With r²SCAN with spin–orbit coupling, we obtain for MnP-type PdGe [Pnma] (r2SCAN structure, axes b < a < c) a ballistic conductance per area (across the (111) plane) of 0.511 ×10¹⁵ S/m².
With r²SCAN, we obtain for LaNi2AsN [Cmcm, #63] (r2SCAN-optimized geometry with lattice parameters a < c < b) a ballistic conductance per area (across the (111) plane) of 0.539 ×10¹⁵ S/m².
With r²SCAN with spin–orbit coupling, we obtain for BaZn2Si2 [I4/mmm, #139] (relaxed using the r2SCAN functional) a ballistic conductance per area (across the (001) plane) of 0.209 ×10¹⁵ S/m², a ballistic conductance per area (across the (100) plane) of 0.287 ×10¹⁵ S/m², a ballistic conductance per area (across the (110) plane) of 0.268 ×10¹⁵ S/m², a ballistic conductance per area (across the (101) plane) of 0.278 ×10¹⁵ S/m² and a ballistic conductance per area (across the (111) plane) of 0.267 ×10¹⁵ S/m².
With r²SCAN, we obtain for CsCl-type LuPd (remark: not checked against measurements) a ballistic conductance per area (across the (001) plane) of 0.797 ×10¹⁵ S/m², a ballistic conductance per area (across the (110) plane) of 0.899 ×10¹⁵ S/m², a ballistic conductance per area (across the (111) plane) of 0.940 ×10¹⁵ S/m² and a ballistic conductance per area (mean over all planes) of 0.892 ×10¹⁵ S/m².
With r²SCAN with spin–orbit coupling, we obtain for cubic YSn3 (relaxed using the r2SCAN functional) a ballistic conductance per area (across the (001) plane) of 0.799 ×10¹⁵ S/m², a ballistic conductance per area (across the (110) plane) of 0.773 ×10¹⁵ S/m² and a ballistic conductance per area (across the (111) plane) of 0.765 ×10¹⁵ S/m².
Calculations on BaOs4Sb12 [Im-3, #204] (relaxed using the r2SCAN functional) with r²SCAN yield a ballistic conductance per area (across the (001) plane) of 0.214 ×10¹⁵ S/m², a ballistic conductance per area (across the (110) plane) of 0.222 ×10¹⁵ S/m² and a ballistic conductance per area (across the (111) plane) of 0.226 ×10¹⁵ S/m².
Calculations on SrPb [Cmcm, #63] (at the r2SCAN equilibrium geometry, lattice constants ordered c < a < b) with PBEsol yield a ballistic conductance per area (across the (111) plane) of 0.257 ×10¹⁵ S/m².
Calculations on NaCl-type tin monoarsenide with PBEsol (remark: not checked against measurements) yield a ballistic conductance per area (across the (001) plane) of 0.715 ×10¹⁵ S/m², a ballistic conductance per area (across the (110) plane) of 0.818 ×10¹⁵ S/m², a ballistic conductance per area (across the (111) plane) of 0.864 ×10¹⁵ S/m² and a ballistic conductance per area (mean over all planes) of 0.804 ×10¹⁵ S/m².